First-principles data

Within PBEsol on r2SCAN+rVV10 geometries, SrTiO3 with the perovskite structure ((110) film clamped to the lattice of SrRuO3, space group Cc, pseudocubic axes a ≤ b) (remark: not checked against measurements; its symmetry isn't settled) is found to have a mean Z*aa(O) of -3.22 e, a ⟨Z*bb⟩ of O of -3.22 e and an average Born effective charge of O along the c axis of -3.17 e.
the reaction NiO(EtCp)* → Ni(EtCp)* + O* on Ni(111) was studied in RPBE//rev-vdW-DF2 (remark: this method puts whole depositions too far uphill), where its ΔE_rxn (species adsorbed separately) equals -0.24 eV.
A Si dangling bond (backed by three Si, a centre of the Pb family) near the interface of HfO2/SiO2 on Si(110) (0.9 Å into the Si from interface 4, the lower (110) face of Si against SiO2) was studied in TASK (remark: one site in one model; one charge is only metastable; the same calculation in HSE06 failed its lab check), where its +1/0 CTL with respect to the VBM of Si equals -0.14 eV.
Within harmonic transition-state theory on RPBE//rev-vdW-DF2, CH3C(O)CHCCH2(a) → CH3CCHCCH2(a) + O(a) on Al3Sc(111)-Al/Sc is found to have a log10 of the forward rate coefficient in s⁻¹ at 200 °C of 4.4, a log10 of the forward rate coefficient in s⁻¹ at 300 °C of 5.7, a log10 of the forward rate coefficient in s⁻¹ at 400 °C of 6.7, a log₁₀(k_−1/s⁻¹), reverse step, per site with θ = 1 for each reacting adsorbate, T = 300 °C of -4.8 and a log10 of the reaction probability per gas-surface collision at 300 °C of 0.0.
Within HSE06, interstitial H in wurtzite GaN (P63mc) (charge 0, spin 1/2, about C3v symmetry, nucleus: Ga with 4 N at 1.95 Å, 3.97 Å from the atom with the most spin, mean of 3 alike) (remark: this charge is never the stable one; rough, as it's sensitive to the k-mesh; the isotropic part lacks core polarization) is found to have a gallium-69 hyperfine parameter along the principal axis of weakest coupling of 4.73 MHz, a middle principal value of A(⁶⁹Ga) by magnitude of 5.19 MHz and a principal value of A(⁶⁹Ga) with the greatest magnitude of 8.10 MHz.
Within r2SCAN+rVV10, polar orthorhombic (Pca21) Hf0.5Zr0.5O2 ((011) film at -1% biaxial strain, one quasi-random Hf16Zr16O64 cell) is found to have an ECN(Hf) of 6.8, a mean interatomic distance from Hf to its bonded neighbors of 2.127 angstrom, an ECN(Zr) of 6.8, a mean interatomic distance from Zr to its bonded neighbors of 2.140 angstrom, an ECN(O) of 3.4 and a mean interatomic distance from O to its bonded neighbors of 2.132 angstrom.
Within HSE06, Al on Ti's site next to a vacancy of O in anatase TiO2 (I41/amd) (charge +2, spin 1/2, about C1 symmetry, nucleus: O with 3 Ti at 1.92 to 2.00 Å, 2.73 Å from the atom with the most spin) (remark: the defect's images may have set the spin's place) is found to have an atomic p spin population ρp (PAW sphere) of 0.030 electrons.
A Cu dopant on a Hf site in ordered Hf0.5Zr0.5O2 (Pc, No. 7) (polar orthorhombic phase, Hf and Zr in alternate (001) planes, charge -2, spin 1/2, about C1 symmetry, nucleus: O with 1 Cu at 1.99 Å, 1 Hf at 2.08 Å and 1 Zr at 2.09 Å, 1.99 Å from the atom with the most spin, mean of 2 alike) was studied in DD-PBE0 on HSE06 geometries (remark: the sign means little, as η is near 1), where its quadrupolar coupling constant χ of oxygen-17 equals -2.62 MHz.
Within HSE06, Sn on C's site in 4H-SiC (P63mc) (on the 2b site with 4 Si neighbours at a mean 1.88 Å) is found to have a lowest charge state that is stable of 0.00 e.
Within r2SCAN+rVV10, one CH4 molecule in amorphous SiBCN (hydrogen content 8 at.%, cell composition Si28B24N54C8H10) (energetically preferred site in one glass model, centered 3.09 Å from the nearest atom of the unperturbed network, closest approach H–H at 2.58 Å, guest at rest) (remark: the glass is a bond-switching model; for the intact gas, which may also react with the glass) is found to have a rigid-host harmonic ω_max of the guest of 3110 1/cm, a 2nd largest harmonic wavenumber of the guest species with the host immobilized of 3110 1/cm, a 3rd highest harmonic eigenfrequency of the guest with the glass immobilised of 3100 1/cm, a rigid-host harmonic frequency ω of guest mode 4 (in descending order of frequency) of 2980 1/cm, a rigid-host harmonic frequency ω of guest mode 5 (in descending order of frequency) of 1540 1/cm and a rigid-host harmonic frequency ω of guest mode 6 (in descending order of frequency) of 1540 1/cm.
A surface Zr atom (bonded to 6 O, and to N of the adsorbate; 1.5 Å below the adsorbate-free surface's top heavy atom) beside the adsorbed product of the step O-Zr(NMe2)3* + H2O → O-Zr(NMe2)2(OH)* + HNMe2 (earlier: Zr(NMe2)4 binds at O-H and loses NMe2 as HNMe2) on hydroxyl-covered monoclinic ZrO2(-111) with a bridging OH density of 4.5 × 10¹⁴ cm⁻² (0.75 nm⁻² coverage) was studied in PBEsol ΔSCF on r2SCAN+rVV10 geometries (remark: its lab check passed, but had no case like this; its calibration, in a metal, may not carry over; the product may have lower forms; less sure for a transition metal in a compound), where its Zr 3d5/2 core ionization energy (relative to the vacuum level of the surface with no adsorbate, calibrated using one experimental peak) equals 185.70 eV.
Within HSE06, an O vacancy holding one H (charge 0; as H on metal; the missing O was bonded to 2 In and 1 Ga; nearest metals Ga at 1.7 Å, In at 1.9 Å, Ga at 3.3 Å, In at 3.4 Å and Zn at 3.7 Å) in low-density a-InGaZnO4 model with ρ = 4.75 g·cm⁻³ (remark: not checked against measurements; a learned potential made the glass) is found to have an energy measured from the midpoint of the two neighbouring charge states' energies (never thermodynamically stable if positive) of 0.09 eV.
SiH4(ads) on Cl-precovered Mo(110) with an Cl areal density of 5.3 × 10^14 cm⁻² (lateral cell area: 1.12 nm²) was studied in r2SCAN+rVV10//rev-vdW-DF2 (remark: the same calculation in rev-vdW-DF2 missed its lab check on clean surfaces; the layer rearranges into a higher form than its reference, and a lower one may exist; it may split as it lands), where its ΔE_ads (negative for stable adsorption) equals -1.99 eV.
Within r2SCAN+rVV10, the reaction MoO2Cl2 → MoO2Cl* + Cl* at a full inhibitor layer of butylphosphonic acid (bound by BuPO3H2 → PC4H10O3* + ½ H2; 5.7 per nm²) on bare Ru(0001) (1.57 nm² cell) (remark: an inhibitor lifts off the surface, over an unknown barrier; includes a rearrangement of the surface; the inhibitors move aside, over an unknown barrier; the reference layer relaxed to a lower form) is found to have a QTAIM charge of the reacting Mo atom at the transition state of 2.31 e and a QTAIM charge of the reacting Cl atom at the transition state of -0.44 e.
Within HSE06, Nb on Zn's site in wurtzite ZnO (P63mc) (remark: this charge state isn't settled) is found to have a nearest-neighbour Nb–O distance, charge state +3 of 1.85 angstrom, an off-center displacement of Nb (charge state +3) of 0.03 angstrom, a nearest-neighbour Nb–O distance, charge state +2 of 1.90 angstrom and an off-center displacement of Nb (charge state +2) of 0.16 angstrom.
Within r2SCAN, polar orthorhombic (Pca21) ZrO2 with Y on 6.25% of the cation sites and compensating vacancies on 1.56% of the O sites ((001) film at 0% biaxial strain, one quasi-random Zr30Y2O63 cell, single domain, axis 1 the long one and 3 along the polarization as counted from fluorite) (remark: not checked against measurements) is found to have a stiffness matrix element C11 of 337 GPa, a stiffness matrix element C22 of 373 GPa, a stiffness matrix element C33 of 373 GPa, a stiffness matrix element C23 of 125 GPa, a stiffness matrix element C13 of 104 GPa and a stiffness matrix element C12 of 134 GPa.
Within r2SCAN, an O atom (bonded to 1 In, 1 Ga and 1 Zn; 3.21 Å from the defect) at interstitial H (charge -1; as H on metal; nearest metals In at 1.8 Å, In at 1.9 Å, Zn at 2.2 Å, Zn at 2.9 Å and Zn at 3.2 Å) in a-InGaZnO (In:Ga:Zn = 1:1:2) (remark: such values missed their lab check; a learned potential made the glass; usually not the lowest form at this charge; includes a lasting rearrangement of the glass) is found to have an oxygen-17 quadrupolar coupling C_Q of -3.42 MHz and a quadrupolar asymmetry of 0.88.
Within r2SCAN, an Os dopant on a Hf site in baddeleyite-type hafnia (net magnetization 0 μB (q = -2), 1 μB (q = -3)) (remark: a lower electronic state was found; one charge is never the lowest (negative U); such energies were too low in their lab check) is found to have a vertical optical ionization energy, electron to the conduction band, initial charge state -3 of 2.51 eV.
Within r2SCAN+rVV10, MgO:Sr (rock salt, 8 Sr_Mg in 16 f.u.) (disorder modeled by one quasirandom supercell at zero stress) (remark: not checked against measurements) is found to have an energy relative to 0.5 rock-salt MgO + 0.5 rock-salt SrO of 428.5 meV per formula unit.
The reaction SiH3CH3(g) → SiH2CH3* + H* (dissociative adsorption) at the two atoms of one dimer (bare Si and bare Si) on adsorbate-free Si(001)-(2×1) with one Sn atom immediately below the reaction site (lateral cell area of 2.36 nm²) was studied in HSE06-D3(BJ)//r2SCAN+rVV10 (remark: not checked against measurements), where its adsorption energy before reaction, E(adsorbed) − E(separated) equals -0.74 eV and its energy of the product relative to the separated reactants equals -2.40 eV.
Within HSE06, wurtzite AlN with an Y cation site fraction of 8.33% and every dopant column along c fully occupied (Al44Y4N48 periodic cell, no epitaxial constraint, relaxed lattice) (remark: this method missed its lab check) is found to have a calculated bandgap (counting any defect levels) of 5.23 eV.
Within r2SCAN, an In atom (bonded to 6 O; 3.28 Å from the defect) at interstitial H (charge -1; as H on metal; nearest metals Zn at 1.7 Å, In at 1.9 Å, Zn at 2.5 Å, Zn at 3.2 Å and In at 3.3 Å) in amorphous In-Zn-O with In:Zn = 1:1 (remark: such values missed their lab check, which had only other elements; a learned potential made the glass; usually not the lowest form at this charge) is found to have a ¹¹⁵In C_Q of 148 MHz and a quadrupolar asymmetry of 0.73.
Within PBEsol on r2SCAN+rVV10 geometries, a superlattice of alternating rutile TiO2 and SnO2 layers in the (001) orientation (2/2 cation-plane sequence, zero-stress P-421m structure, ideal rutile axis convention, a ≤ b) (remark: this method missed its lab check) is found to have an optical dielectric constant ε_opt (E ∥ a) of 5.80, an electronic dielectric constant ε∞ along b of 5.80 and an ε^∞_cc of 6.37.
Within HSE06 (partly with r2SCAN force constants) + T-matrix and Boltzmann transport, a W dopant on a B site in zinc-blende boron arsenide (1×10²⁰ cm⁻³ defects in the -1 charge state, W displaced on relaxation into an interstitial–vacancy-like pair, without phonon–carrier scattering) (remark: the same calculation in r2SCAN missed its lab check on dopants that give free carriers; rough, as its electronic state depends on the k-points; rough, as it relaxed to another structure than r2SCAN's; that move may be an artifact of one k-point) is found to have a kL (T = 200 K) of 99.2 W m-1 K-1, a kL (T = 400 K) of 60.3 W m-1 K-1 and a kL (T = 600 K) of 47.7 W m-1 K-1.
the gas-phase reaction Ir(acac)(CO)2 → Ir(acac)(CO) + CO (acac: acetylacetonate) was studied in ωB97M(2)//PBE0-D3(BJ) (remark: not checked against measurements), where its ΔrH(298 K) equals 292.5 kJ/mol.
Within scalar-relativistic LDA, the Cl + Pb system (two neutral atoms in free space) (pair energy minus the sum of the isolated-atom energies, lowest state found) (remark: not checked against measurements) is found to have an interaction energy ΔE_int at 0.7 Å of 670.6 eV, an interaction energy ΔE_int at 0.8 Å of 406.0 eV and an interaction energy ΔE_int at 0.9 Å of 253.4 eV.
the gas-phase reaction BEtCl2 → BCl2 + Et was studied in a collision-limit estimate on CCSD(T)//PBE0-D3(BJ) (remark: not checked against measurements), where its log10 of the upper limit to the high-pressure-limit rate constant (s⁻¹) at 200 °C equals -27.4, its log10 of the upper limit to the high-pressure-limit rate constant (s⁻¹) at 300 °C equals -19.2 and its log10 of the upper limit to the high-pressure-limit rate constant (s⁻¹) at 400 °C equals -13.4.
the gas-phase dissociative ionization e⁻ + Bi(NMe2) → Bi⁺ + NMe2 + 2 e⁻ was studied in CCSD(T)//ωB97X-D3(BJ) (remark: not checked against measurements; a ground state's spin is unsure; an atom's spin-orbit lowering may be too small), where its thermochemical onset at 0 K equals 8.77 eV.
the Σ7 (321)[-111] symmetric tilt grain boundary in bcc Nb was studied in PBEsol (remark: not checked against measurements; the work of separation may be too high), where its work of separation into two free surfaces equals 4.03 J m⁻².
CHOH* dissociation into HCO* and H* on the Si-terminated C49-TiSi2(021) surface (a < c < b) was studied in RPBE//rev-vdW-DF2 (remark: not checked against measurements), where its ΔE_rxn (species adsorbed separately) equals -0.71 eV.
Zr(N(CH3)2)4 adsorbed on Si-terminated ZrSi2(021) (axes c < a < b) was studied in r2SCAN+rVV10//rev-vdW-DF2 (remark: the same calculation in rev-vdW-DF2 missed its lab check), where its ΔE_ads (negative for stable adsorption) equals -2.57 eV and its formation energy relative to Zr(s), CH4(g), NH3(g) and H2(g) equals 4.18 eV.
the splitting of SnCl4(NH3)⁺ in vacuum into neutral SnCl4 and the NH3 cation was studied in ωB97M-V//ωB97X-D3(BJ) (remark: not checked against measurements), where its E_diss at 0 K equals 0.71 eV.